Simulation summary

At the RPBE//rev-vdW-DF2 level, the reaction CH2NCH* → CH2N* + CH* on Mo/Si-terminated tetragonal MoSi2(110) shows a barrier height from the adsorbed reactant to the transition state of 0.91 eV. At the RPBE//rev-vdW-DF2 level, cyclo[CCHCHCHCHCH]* → cyclo[CCCHCHCHCH]* + H* on Mo(321) shows a barrier height from the adsorbed reactant to the transition state of 0.51 eV. According to transition-state theory on optB88-vdW//r²SCAN+rVV10, dimethylbis(methylcyclopentadienyl)hafnium adsorbed on a full inhibitor layer of acetylacetone (enol) (bound by Hacac + NH2* → C5H7O2* + NH3; 3.4 per nm²), less one molecule per cell, on a-Si<sub>3</sub>N<sub>4</sub> slab terminated by NH<sub>2</sub> (4.3 nm⁻²) and NH (4.3 nm⁻²) (1.16 nm² supercell) (remark: not checked against measurements; one patch of a glass that a learned potential made; the slab has a lower form; with estimated vibrations) has an activation energy for molecular desorption from the Arrhenius equation at 250 °C of 1.05 eV, a log10 k<sub>des</sub> (k<sub>des</sub> in s⁻¹) for desorption of the intact molecule at 150 °C of 5.8, a log10 k<sub>des</sub> (k<sub>des</sub> in s⁻¹) for desorption of the intact molecule at 250 °C of 8.2 and a log10 k<sub>des</sub> (k<sub>des</sub> in s⁻¹) for desorption of the intact molecule at 350 °C of 9.8. According to r²SCAN+rVV10, AbA/BcB/CaC-stacked 3-layer MoSe<sub>2</sub> (bottom-up stacking notation, uppercase anions, clamped-ion calculation with symmetric dual-gate doping and 300 K carriers, vacuum potentials extrapolated to the plane halfway between the outermost atoms and taken as top minus bottom) (remark: this method missed its lab check) has a potential jump when doped with 3×10¹³ e⁻/cm² of -22.8 mV. At the optB88-vdW//rev-vdW-DF2 level, the reaction cod* → cyclo[CCH2CH2CHCHCH2CH2CH]* + H* on Ir(211) (cod: 1,5-cyclooctadiene) (remark: the same calculation in rev-vdW-DF2 missed its lab check) shows a barrier height from the adsorbed reactant to the transition state of 0.58 eV and an E<sub>TS</sub> relative to the gas-phase reactant of -2.58 eV. At the B2GP-PLYP-D3(BJ)//ωB97X-D3(BJ) level, the gas-phase dissociation Ru(allyl)Br(CO) → Ru(allyl)(CO) + Br (remark: not checked against measurements) shows a dissociation energy at 0 K of 3.65 eV. At the LDA on r²SCAN+rVV10 geometries level, the 180° wall between polar domains on the (11-20) plane of wurtzite Al<sub>0.667</sub>Sc<sub>0.333</sub>N (armchair inversion domain boundary, single random configuration of 240 sites) (remark: not checked against measurements) shows an areal energy density of the domain wall of 215 mJ/m² and an average barrier to domain-wall displacement by one step with the wall constrained to stay planar of 147 mJ/m². According to ωB97M-V/C-PCM//B3LYP-D4, H<sub>3</sub>O⁺-mediated hydrolytic rupture of the Hf–N bond of the oxidized hafnium nitride surface model Hf(OH)<sub>3</sub>-NH<sub>2</sub> in aqueous acid (extra explicit H2O: 3, etchant: 1 mol/L, reaction type: hydrolysis) (remark: this method missed its lab check; includes the metal's uptake of water; the metal may hold too few waters) has a ΔG(separated reactants → reactant complex) at 25 °C of -185.9 kJ/mol, a free energy barrier to Hf–N bond breaking measured from the isolated reactants at 25 °C of -116.4 kJ/mol and a Gibbs free energy of the product complex relative to the separated reactants at 25 °C of -174.4 kJ/mol. At the rev-vdW-DF2 on r²SCAN+rVV10 geometries level, one He atom in Si<sub>30</sub>C<sub>10</sub>O<sub>55</sub>H<sub>30</sub> model of organosilicate glass (SiCOH) with a methyl-to-silicon ratio of 1:3 (passing through the bottleneck of one cell (ring of 9 Si and 9 O), centred 2.13 Å from the nearest atom of the undeformed glass, tightest contact He to H at 2.21 Å) (remark: not checked against measurements; the glass is a bond-switching model; the top is approximate, as no saddle converged) shows a permeation barrier (highest point on the lowest-barrier path through the glass, relative to the free gas) of 0.07 eV and an E<sub>a</sub> for diffusion (highest transition state on the easiest route through the glass vs. the most stable site) of 0.12 eV. At the DD-RSH-CAM level, interstitial Mo in zinc-blende BP (F-43m) (remark: a lower state may be missing; this method missed its lab check on levels) shows an emission linewidth at room temperature for electron capture by the +1 charge state of 0.22 eV. At the DFT (r2SCAN) level, a Zn atom (with a share of the trapped electrons; neighbours O at 1.93, 2.01 and 2.22 Å; nearest metal Ga at 2.37 Å; 4.56 Å from the defect) at an O vacancy holding one H (charge -1; as H on metal; the missing O was bonded to 3 In and 1 Ga; nearest metals In at 1.8 Å, In at 2.4 Å, Ga at 2.6 Å, In at 3.5 Å and In at 3.6 Å) in amorphous In-Ga-Zn-O (In:Ga:Zn = 2:1:1) (remark: such values missed their lab check; a learned potential made the glass; it may ionize in a larger cell; metals trap two of the electrons, and in HSE06 such forms are almost never as stable as charge +1; includes a lasting rearrangement of the glass; the sign means little, as η is near 1) shows a zinc-67 quadrupolar coupling C_Q of 26.1 MHz and an EFG tensor asymmetry of 0.94. According to transition-state theory on r²SCAN+rVV10, the reaction MoCl5 → MoCl3* + Cl* + Cl* (in which further bonds part too) on pristine C54-TiSi<sub>2</sub>(001) (10 Pa gas pressure, 1.57 nm² cell) (remark: this method missed its lab check on sticking probabilities; other bonds change too; the slab has a lower form) has an activation energy for reaction out of the adsorbed state from the Arrhenius equation at 250 °C of 0.23 eV, a log10 A (s⁻¹), reaction from the adsorbed state, 250 °C of 12.6, a lg(k/s⁻¹) for the reaction starting from the adsorbed state, 250 °C of 10.4, a log10(k<sub>rev</sub>/s⁻¹) at 250 °C of 5.3 and a log10 of the reaction probability per impingement at T = 250 °C of 0.0. At the DFT (r2SCAN) level, a Zn atom (bonded to 4 O; 3.23 Å from the defect) at interstitial H (charge +1; as a hydroxyl; nearest metals Zn at 2.5 Å, Zn at 2.5 Å, In at 2.6 Å, Zn at 2.7 Å and Ga at 3.1 Å) in amorphous InGaZnO4 (remark: such values missed their lab check; a learned potential made the glass; includes a lasting rearrangement of the glass) shows a zinc-67 quadrupolar coupling C_Q of 17.0 MHz and an EFG tensor asymmetry of 0.76. At the r²SCAN+rVV10 level, a surface O atom (bonded to 3 Al; accepting an H bond from O; 2.9 Å below the adsorbate-free surface's top heavy atom) beside reacted SiHCl3 (split into Cl2H2OSi (with OH from the slab, with no bond to the surface) and Cl (on Al)) on am-Al<sub>2</sub>O<sub>3</sub> with a surface OH concentration of 7.2 per nm² (surface coverage 0.90 nm⁻²) (remark: one small patch, and a learned potential made the glass; the surface is metastable, as it has a lower form; other products may be lower) shows a shortest O–Al bond of 1.78 Å, a longest O–Al bond length of 1.94 Å and a H-bond distance as acceptor, measured to the H on the donor O of 1.66 Å. According to LAK on r²SCAN geometries, an O atom (bonded to 4 Zn; 3.19 Å from the defect) at interstitial H (charge +1; as a hydroxyl; nearest metals Zn at 2.5 Å, Zn at 2.5 Å, Zn at 2.6 Å, Zn at 2.7 Å and Zn at 2.8 Å) in amorphous In-Zn oxide (In:Zn = 1:5) (remark: such values missed their lab check; a learned potential made the glass; includes a lasting rearrangement of the glass) has a ¹⁷O quadrupolar coupling constant C_Q of 3.17 MHz. According to harmonic transition-state theory on optB88-vdW//rev-vdW-DF2, the reaction Ru(C6H6)(chd)* + O* → Ru(C6H6)* + cyclo[CH(O)CH2CH2CHCHCH]* on Ru(0001) precovered with 7.5 O per nm² (1.59 nm² cell, chd: 1,3-cyclohexadiene) (remark: the same calculation in rev-vdW-DF2 missed its lab check on clean surfaces' barriers; only an estimate, as no saddle converged; may be too fast, as any rise to the separated fragments isn't counted) has a base-10 logarithm of the per-site forward rate constant in s⁻¹ at 200 °C and unit coverages of -34.3, a base-10 logarithm of the per-site forward rate constant in s⁻¹ at 300 °C and unit coverages of -26.2 and a base-10 logarithm of the per-site forward rate constant in s⁻¹ at 400 °C and unit coverages of -20.5. According to r²SCAN-D4//ωB97X-D3(BJ), the gas-phase dissociative electron attachment e⁻ + Mo(acac)2 → Mo(acac) + acac⁻ (acac: acetylacetonato) (remark: not checked against measurements; a ground state's spin is unsure) has a thermochemical reaction threshold ΔE(0 K) of 2.72 eV. According to PW6B95-D3(BJ)//ωB97X-D3(BJ), the gas-phase oxidative addition Ru(acac)2(CO) + H2 → RuH2(acac)2(CO) (acac: acetylacetonate) (remark: the same calculation in ωB97M-V missed its lab check on transition metals' reaction enthalpies; a species has a lower, rearranged form) has a reaction enthalpy ΔH<sub>r</sub> (298 K) of 42.3 kJ/mol. At the HSE06 (partly with r²SCAN force constants) + T-matrix and Boltzmann transport level, P on N's site in wurtzite InN (P63mc) (neutral, 1e20 defects/cm³) (remark: the same calculation in r2SCAN missed its lab check) shows an average phonon-defect relaxation rate 1/τ at 0.5 THz, force-constant change only of 0.0080 ns⁻¹, an average phonon-defect relaxation rate 1/τ at 1 THz, force-constant change only of 0.18 ns⁻¹, an average phonon-defect relaxation rate 1/τ at 1.5 THz, force-constant change only of 1.6 ns⁻¹, an average phonon-defect relaxation rate 1/τ at 2 THz, force-constant change only of 14 ns⁻¹, an average phonon-defect relaxation rate 1/τ at 3 THz, force-constant change only of 46 ns⁻¹ and an average phonon-defect relaxation rate 1/τ at 4 THz, force-constant change only of 35 ns⁻¹. According to transition-state theory on ωB97M(2)//PBE0-D3(BJ), the gas-phase reaction LuEt3 → LuHEt2 + C2H4 (remark: not checked against measurements; the saddle lies below the separated products) has a log10 of the high-pressure-limit rate constant in s⁻¹ at 200 °C of 3.8, a log10 of the high-pressure-limit rate constant in s⁻¹ at 300 °C of 5.4 and a log10 of the high-pressure-limit rate constant in s⁻¹ at 400 °C of 6.5. At the r²SCAN+rVV10 level, CF<sub>4</sub> on the (0001) surface of θ-TaN with a full NH layer in the positions of the next N (molecular adsorbate, areal density 1.12 nm⁻²) (remark: not checked against measurements; an idealized termination) shows an E<sub>ads</sub> (negative for stable adsorption) of -0.21 eV. According to scalar-relativistic Hartree-Fock, an isolated pair of neutral Mn and Rb atoms (lowest electronic state found, head-on collision, by centre-of-mass energy) (remark: not checked against measurements) has a distance of closest approach at 1000 eV of 0.576 Å and a distance of closest approach at 3000 eV of 0.3966 Å. According to ωB97M-V/SMD//B3LYP-D4, the aqueous-phase oxidation of Ge(SiH<sub>3</sub>)(OH)<sub>2</sub>-SiH<sub>3</sub> (a model cluster for SiGe) with HOCl at the Ge-Si bond (3 extra explicit H2O, [etchant] = 1 M, multistep oxidation pathway) (remark: this method missed its lab check; in ωB97M-V/SMD it lies below a neighboring minimum, so is no barrier from that side) has a TS2 free energy referenced to the free reactants (H-transfer step, T = 25 °C) of 38.3 kJ/mol. According to ωB97M-V//ωB97X-D3(BJ), the gas-phase reaction HfCl4 + Si(OH)(NH2)3 → Hf(OSi(NH2)3)Cl3 + HCl (second reactant: a molecular model of a silanol on nitride; surface modeled: silicon nitride) (remark: not checked against measurements; the new group bends back onto the metal, which a surface may not allow) has a reaction enthalpy ΔH<sub>r</sub> (298 K) of -49.3 kJ/mol, a molar Gibbs energy change on reaction at 100 °C and a pressure of 1 bar of -36.3 kJ/mol, a molar Gibbs energy change on reaction at 200 °C and a pressure of 1 bar of -32.2 kJ/mol, a molar Gibbs energy change on reaction at 300 °C and a pressure of 1 bar of -28.0 kJ/mol and a molar Gibbs energy change on reaction at 400 °C and a pressure of 1 bar of -23.8 kJ/mol. At the CCSD(T)//ωB97X-D3(BJ) level, the gas-phase dissociative electron attachment e⁻ + Se(vinyl)Cl → SeCl + C2H3⁻ (remark: not checked against measurements) shows a thermochemical reaction threshold ΔE(0 K) of 2.37 eV. According to DFT-PBEsol, polar orthorhombic (Pca21) ZrO<sub>2</sub> (coherent with the (111) plane of the polar phase at -2% biaxial strain, in its own most stable orientation) (remark: not checked against measurements) has a min(a<sub>pc</sub>, b<sub>pc</sub>, c<sub>pc</sub>) of 5.021 Å, an intermediate-length cell edge in the pseudocubic setting of 5.034 Å and a longest pseudocubic lattice constant of 5.210 Å. At the ωB97X-D3(BJ) level, an intermediate of the gas-phase ligand exchange TiBr4 + Al(CH3)3 → Ti(CH3)Br3 + Al(CH3)2Br (singlet, with both the old and the new bonds) shows a d(Ti–Br) for the bond broken by the reaction of 2.70 Å, a MBO(Ti–Br) for the bond broken during the reaction of 0.56, a d(Al–C) for the bond broken by the reaction of 2.01 Å, a MBO(Al–C) for the bond broken during the reaction of 0.73, a d(Ti–C) for the bond formed by the reaction of 2.46 Å and a Mayer bond order of the Ti–C bond formed in the reaction of 0.49. According to DD-PBE0 on HSE06 geometries, an interstitial Li atom (Li<sub>i</sub>) in α-quartz SiO<sub>2</sub> (charge 0, spin 1/2, about C1 symmetry, nucleus: Li with 4 O at 1.82 to 2.03 Å and 1 Si at 2.58 Å, part of the defect, 2.68 Å from the atom with the most spin) (remark: this charge is never the stable one; its structure isn't quite that of the measured centre) has an isotropic HFCC of ⁷Li of 2.22 MHz, a ⁷Li dipolar hyperfine coupling T (A∥ = a<sub>iso</sub> + 2T) of 0.88 MHz, a quadrupole coupling constant χ(⁷Li) of -0.12 MHz and a Voronoi spin population of the atom of 0.005 electrons. According to DFT (r2SCAN), monoclinic (P21/c) ZrO2 with Ce on 6.25% of the cation sites (clamped to the polar phase's (001) plane at -1% biaxial strain, in its own lowest orientation, one quasi-random Zr30Ce2O64 cell) (remark: not checked against measurements) has a relative energy with respect to the ferroelectric Pca2_1 film of -27.4 meV per formula unit. According to harmonic transition-state theory on optB88-vdW//rev-vdW-DF2, the reaction HCN* → CH* + N* on Si-terminated MnP-type RhSi(011) (axes b < a < c) (remark: the same calculation in rev-vdW-DF2 missed its lab check on barriers) has a log10 of the forward rate constant in s⁻¹ at 200 °C of -11.0, a log10 of the forward rate constant in s⁻¹ at 300 °C of -6.8, a log10 of the forward rate constant in s⁻¹ at 400 °C of -3.9, a log₁₀(k_−1/s⁻¹), reverse step, per site with θ = 1 for each reacting adsorbate, T = 300 °C of 4.8 and a log10 of the reactive sticking probability at 300 °C of -15.2. At the DFT (r2SCAN) level, V_O near the a-SiO<sub>2</sub>/a-InGaZnO<sub>4</sub> interface (3.2 Å deep in a-SiO<sub>2</sub> from interface 1, bonded to 2 Si, for E<sub>F</sub> at the valence band edge of a-InGaZnO<sub>4</sub> and O<sub>2</sub> molecules as the reservoir) (remark: one site in one model; not checked against measurements) shows a defect formation energy E<sub>f</sub> for q = +1 of 5.13 eV and a defect formation energy E<sub>f</sub> for q = 0 of 5.43 eV. At the r²SCAN ΔSCF on r²SCAN+rVV10 geometries level, a surface Pd atom (bonded to 9 Pd, and to Cl of the adsorbate; level with the adsorbate-free surface's top heavy atom; one of 3 alike) beside the adsorbed product of the step MoO2Cl2 → MoO2Cl* + Cl* on bare Pd(111) surface (surface coverage 0.95 nm⁻²) (remark: its lab check passed, but had no case like this; the product may have lower forms) shows a Pd 3d5/2 binding energy (referenced to the Fermi level, calibrated to one measured line) of 335.04 eV, a palladium 3d5/2 core-electron binding energy shift (ΔCEBE) from the same level in the substrate of -0.04 eV, a Pd 3d5/2 initial-state shift vs. the substrate line of -0.13 eV and a relaxation contribution to the Pd 3d5/2 chemical shift with respect to the substrate peak of 0.09 eV.